crystal  case  method  remark  Si 2p core-level shift with respect to the mean binding energy in the silicon interior [eV]
model structure 2 for the SiO₂-on-Si(001) system  Si atom (bonded to 1 H at 1.49 Å and 3 Si at 2.27 to 2.33 Å; 1.2 Å into the Si from the interface) in a stack  r2SCAN ΔSCF on HSE06 geometries  atoms' shifts narrowly missed their lab check; one small model of the interface; the frozen core made Si's shifts 12% too large in test molecules  0.00